First-principles data

RuRh4Al5 [P4/mmm]
functional: PBEsol+SOC
density of electronic states g(E) within roughly 0.2 eV on either side of the Fermi level: 0.237 states/eV per atom

WPt2 [Immm], -1.5% uniaxial strain along [100]
functional: r2SCAN
density of electronic states g(E) within roughly 0.2 eV on either side of the Fermi level: 0.528 states/eV per atom
Fermi velocity averaged over the Fermi surface: 5.979 10⁵ m/s
total energy per atom referenced to zero strain: 4.313 meV/atom
uniaxial stress (tension positive): -6.479 GPa

Cd2NF [I41/amd]
functional: MS0
density of electronic states g(E) within roughly 0.2 eV on either side of the Fermi level: 0.088 states/eV per atom

Nb4C2SeSTe2 [Cm], ε_biax = +0.5% in the (100) plane
functional: r2SCAN
density of electronic states g(E) within roughly 0.2 eV on either side of the Fermi level: 0.168 states/eV per atom

Ga6NiCa [P4/mmm], same cell size and shape as CaAuGa6
functional: HSE06
density of electronic states g(E) within roughly 0.2 eV on either side of the Fermi level: 0.298 states/eV per atom

NiTiSi4 [R-3m]
functional: LDA
density of electronic states g(E) within roughly 0.2 eV on either side of the Fermi level: 0.343 states/eV per atom

PdMnHg [P4/nmm]
functional: rMS-RPBEl
remark: not the ground state
density of electronic states g(E) within roughly 0.2 eV on either side of the Fermi level: 0.817 states/eV per atom
spin polarisation near the Fermi level: 6.21 %
max. atomic spin moment m_s: 3.214 Bohr magnetons

PbSi3 [C2/m], same cell size and shape as GeSi3
functional: HSE06
density of electronic states g(E) within roughly 0.2 eV on either side of the Fermi level: 0.066 states/eV per atom